DFT results

r²SCAN+rVV10//rev-vdW-DF2 predicts that CH$_{3}$CH$_{2}$OH* → CH$_{3}$CHOH* + H* on Ir(111) precovered with 11.6 F/nm² (supercell area of 1.03 nm²) (remark: the same calculation in rev-vdW-DF2 missed its lab check on clean surfaces' barriers) has an activation energy from the adsorbed reactant of 0.71 eV, an E$_{a}$,rev (from separately adsorbed products) of 0.84 eV and a difference in gas-referenced transition-state energy between the covered and clean surfaces (covered − clean) of -1.53 eV.
PBEsol gives vacancy-mediated C diffusion on the O sublattice in wurtzite beryllia (path: the lowest for long-range travel within one plane, charge 0) (remark: a rival form or path lies close; not checked against measurements) an activation volume for migration (positive when the barrier increases with pressure) of 3.9 Å³, a ∂E$_{m}$/∂ε$_{biax}$ in the (001) plane, tensile strain positive of -103 meV/%, a min. dE_m/dε over orientations (uniaxial stress ∥ [100], tensile ε > 0) of -62 meV/% and a (∂E$_{m}$/∂ε)_max over orientations, uniaxial stress along [100], tension positive of -8 meV/%.
r²SCAN with semicore states gives an O atom (bonded to 1 In, 1 Ga and 2 Zn at 1.91 to 2.19 Å) in amorphous InGaZnO$_{4}$ (defect-free, melt-quenched sample 3) (remark: such values missed their lab check; a learned potential made the glass) a ¹⁷O quadrupole coupling constant (C_Q) of 2.57 MHz.
r²SCAN+rVV10+SOC predicts that a double tellurium vacancy on adjacent sites of one atomic plane in suspended monolayer 2H-WTe$_{2}$ (remark: such values missed their lab check) has a donor level (+/0) above E$_{v}$ of -0.45 eV, a donor level (+/0) below E$_{c}$ of 1.31 eV, an absolute (+1/0) transition level (vacuum level = 0) of -5.04 eV, an acceptor level (0/−) above E$_{v}$ of 0.40 eV, an acceptor level (0/−) below E$_{c}$ of 0.46 eV and an absolute (0/-1) transition level (vacuum level = 0) of -4.19 eV.
ωB97M-V//r²SCAN+rVV10 gives Mo(CO)6 adsorbed on a full inhibitor layer of HCOOH (bound by HCOOH + OH* → CHO2* + H2O; 4.1 per nm²) on amorphous SiO2 with 4.1 OH per nm² (1.45 nm² cell) (remark: not checked against measurements; one patch of a glass that a learned potential made; the slab has a lower form) a molecular adsorption energy, E(surface + molecule) − E(surface) − E(molecule) of -0.58 eV.
LAK on r²SCAN geometries gives an O atom (bonded to 3 In and 1 Zn; to 3 In without the defect; 3.73 Å from the defect) at an O vacancy holding one H (charge -1; as H on metal; the missing O was bonded to 3 In and 1 Zn; nearest metals In at 1.7 Å, Zn at 2.1 Å, In at 2.5 Å, In at 2.6 Å and In at 3.4 Å) in amorphous multicomponent oxide with In, Ga and Zn cations in a mole ratio of 5:1:3 (remark: such values missed their lab check; a learned potential made the glass; it may ionize in a larger cell; metals trap two of the electrons, and in HSE06 such forms are almost never as stable as charge +1) a ¹⁷O quadrupole coupling constant (C_Q) of 2.13 MHz.
scalar-relativistic r²SCAN predicts that an isolated pair of neutral P and Sb atoms (lowest electronic state found, relative to the separate atoms) (remark: not checked against measurements) has an interatomic potential at 0.7 Å of 508.8 eV, an interatomic potential at 0.8 Å of 308.8 eV, an interatomic potential at 0.9 Å of 193.2 eV, an interatomic potential at 1 Å of 125.3 eV, an interatomic potential at 1.1 Å of 83.33 eV and an interatomic potential at 1.2 Å of 55.87 eV.
ωB97M-V/SMD//B3LYP-D4 predicts that the intermediate in the aqueous cleavage of the Si-Si bond of Si(BH3⁻)(SiH3)(OH)-SiH3 (a cluster model of silicon with boron) by F⁻ (3 further explicit waters, etchant at 1 mol/L, direct path with no adduct; at this point: with the bond broken and a new group on the center) (remark: continuum solvation is poor at so high a charge) has a charge of the central Si in Knizia's intrinsic atomic orbital scheme of 1.22 e, an IAO partial charge of the leaving silicon atom of -0.27 e and a new-bond Si–F Wiberg index of 0.57.
HSE06 (partly with r²SCAN force constants) + T-matrix and Boltzmann transport predicts that the point defect $\mathrm{Li_{In}}$ in cubic indium(III) oxide (In position of site symmetry C2, defect charge -2, defect density 1E20/cm³, electron-phonon scattering not included) (remark: the same calculation in r2SCAN missed its lab check on dopants that give free carriers; the change in the bonds probably reaches beyond the atoms calculated; rough, as an atom is too loosely held to be harmonic) has an average phonon-defect scattering rate at 0.5 THz due to the mass difference only of 0.013 ns⁻¹, an average phonon-defect scattering rate at 1 THz due to the mass difference only of 0.18 ns⁻¹, an average phonon-defect scattering rate at 1.5 THz due to the mass difference only of 0.85 ns⁻¹, an average phonon-defect scattering rate at 2 THz due to the mass difference only of 2.4 ns⁻¹, an average phonon-defect scattering rate at 3 THz due to the mass difference only of 11 ns⁻¹ and an average phonon-defect scattering rate at 4 THz due to the mass difference only of 35 ns⁻¹.
RPBE on r²SCAN geometries gives a neutral Al vacancy in Al3Sc in Pm-3m (remark: not checked against measurements) a formation energy referenced to bulk Al of 1.35 eV.
optB88-vdW//rev-vdW-DF2 predicts that the reaction Ti(C2H5)Cl3* + H* → TiCl3* + C2H6* on Al-terminated Al3Ti(110) (remark: this method puts whole depositions too far uphill) has a Δ$_{r}$E for separately adsorbed species of -0.20 eV.
scalar-relativistic r²SCAN predicts that the Zn + Bi system (two neutral atoms in free space) (lowest state found, a positive value means Bi is the positive end of the dipole) has an electric dipole moment at an internuclear distance of 0.8 Å of -3.25 D, an electric dipole moment at an internuclear distance of 0.9 Å of -0.74 D, an electric dipole moment at an internuclear distance of 1 Å of -0.38 D, an electric dipole moment at an internuclear distance of 1.1 Å of -0.13 D, an electric dipole moment at an internuclear distance of 1.2 Å of 0.46 D and an electric dipole moment at an internuclear distance of 1.3 Å of 0.17 D.
HSE06 (partly with r²SCAN force constants) + T-matrix and Boltzmann transport predicts that the point defect $\mathrm{Si_{Ga}}$ in GaSb (gallium antimonide) (charge state +1, free-carrier scattering neglected, defect concentration 1 × 10²⁰ cm⁻³) (remark: the same calculation in r2SCAN missed its lab check on dopants that give free carriers; the defect's scattering is probably a little low) has a phonon thermal conductivity at 200 K of 52.7 W m-1 K-1, a phonon thermal conductivity at 400 K of 25.8 W m-1 K-1 and a phonon thermal conductivity at 600 K of 16.5 W m-1 K-1.
PBEsol ΔSCF on r²SCAN geometries gives an O atom (bonded to 1 Si at 1.67 Å and 2 Hf at 2.11 to 2.28 Å; bonded to the added Si; 2.0 Å into the monoclinic HfO2(010) from the electrode's outer plane) at Si on Ti's site (0.4 Å outside the electrode's outer plane) in a stack of monoclinic HfO2(010) between TiN(001) electrodes with 3.7 more O per nm² (remark: atoms' shifts narrowly missed their lab check; one small model of the interface) a change in the same atom's O 1s binding energy on introducing the defect of 1.01 eV, an initial-state contribution to the O 1s core-level shift relative to the same atom without the defect of 0.44 eV and a screening part of the defect-induced O 1s core-level shift (same atom, with vs. without the defect) of 0.57 eV.
r²SCAN+rVV10 predicts that the reaction B-N + HF → B-F + H-N of one molecule with one B-N bond in sp²-bonded a-BN (scission of a representative 1.46 Å bond, with 3 N around the attacked boron and 3 B around the leaving nitrogen, whose other bonds lie 121° and 129° from it) (remark: this method missed its lab check on reaction energies; the glass is a bond-switching model) has a G(products) − G(reactants) at 25 °C with each gas at 1 bar of -0.02 eV, a G(products) − G(reactants) at 400 °C with each gas at 1 bar of 0.58 eV and a G(products) − G(reactants) at 900 °C with each gas at 1 bar of 1.35 eV.
PBEsol gives tetragonal Hf$_{0.5}$Zr$_{0.5}$O$_{2}$ (P42/nmc) whose cation sites are 3.12% Y and 3.12% Ga and whose O sites are 1.56% vacant for charge compensation (relaxed lattice parameters and positions (zero stress), one Hf$_{15}$Zr$_{15}$YGaO$_{63}$ SQS, no configurational averaging) (remark: not checked against measurements; the tetragonal cell is distorted, and is tetragonal only on average) a direction-averaged optical permittivity of 5.27.
HISS predicts that regular In-O bond near the a-Al$_{2}$O$_{3}$/a-In$_{3}$GaZn$_{2}$O$_{8}$ interface (3.3 Å into the amorphous In3GaZn2O8 from interface 2, total charge 0, reaction: In-O + H2 → In-H + H-O) (remark: one path at one site in one model; the bonds that change differ from those named; an end point may not be fully relaxed; not checked against measurements) has an energy of the reaction-path starting point relative to the neutral site and H$_{2}$ at infinite separation of 0.58 eV.
r²SCAN+rVV10//rev-vdW-DF2 predicts that the reaction CH* → C* + H* on Si-terminated C49-TiSi2(021) (axes a < c < b) (remark: the same calculation in rev-vdW-DF2 missed its lab check) has an activation energy from the adsorbed reactant of 1.67 eV.
r2SCAN predicts that $\mathrm{B_{i}}$ migration in cubic NiAl (nickel monoaluminide) in No. 221 (highest-energy TS for 3D migration, B coordination: 4 Ni + 2 Al) has a d$_{min}$(B-Ni) of 1.93 Å, a d$_{min}$(B-Al) of 1.95 Å, a d(B–nearest ideal Al site) of 1.44 Å and a jump length of B of 0.85 Å.
rev-vdW-DF2 predicts that an ordered monolayer of the sulfonic acid C4H10O3S (R-SO3H → RSO3* + H*, R = butyl, H* on a surface anion) on bare α-Al$_{2}$O$_{3}$(0001) slab (3.41 molecules/nm², 2 per cell) (remark: this kind of calculation missed its lab check; such tilts were far too large) has an average tail tilt angle from the surface normal of 47 deg.
binary-encounter-Bethe (BEB) theory on Hartree-Fock orbitals with an ωB97M-V threshold gives gaseous MoF5(OH) (name: pentafluoro(hydroxo)molybdenum) (remark: not checked against measurements; Hartree-Fock's electronic state may differ from DFT's) a σ$_{ion}$ (total, electron impact, 15 eV) of 0.0479 Å², a σ$_{ion}$ (total, electron impact, 20 eV) of 0.585 Å², a σ$_{ion}$ (total, electron impact, 30 eV) of 3.33 Å², a σ$_{ion}$ (total, electron impact, 50 eV) of 6.68 Å², a σ$_{ion}$ (total, electron impact, 70 eV) of 8.26 Å² and a σ$_{ion}$ (total, electron impact, 100 eV) of 9.16 Å².
r²SCAN with HSE06 band edges predicts that interstitial Na in FeSi-type RuSi in P213 (in the growth that favours it most, with chemical potentials relative to the elements of 0 eV for Na) (remark: an unsure finite-size correction; a lower state may be missing; not checked against measurements) has an E$_{f}$(q = +1, E$_{F}$ = E$_{VBM}$) of 6.50 eV.
HSE06 (partly with r²SCAN force constants) + T-matrix predicts that the point defect $\mathrm{Ag_{Al}}$ in AlN (aluminum nitride) (in the q = -2 charge state) (remark: not checked against measurements; the defect's scattering is probably a little low; a weak resonance can come from the cell's size; from a small supercell, whose images affect the defect strongly) has a resonant frequency of phonon–defect scattering of 2.6 THz.
r2SCAN gives the $\mathrm{In_{Sn}}$-$\mathrm{H_{i}}$ complex in rutile stannic oxide in No. 136 (charge 0, C1 symmetry, local vibrational mode: the 3rd highest of 3, a bend or wag of H across its bond to O) (remark: may lie within the host's longitudinal optical band) a harmonic wavenumber ν̃ of 796 cm^-1 and a ¹⁸O-labelled mode wavenumber in the harmonic approximation (label replacing one ¹⁶O at 0.98 Å from the H of the defect) of 792 cm^-1.